DFT results

r²SCAN predicts that cubic AsTe (space group F-43m, no. 216) has a volume per atom of 35.7 Å3/atom.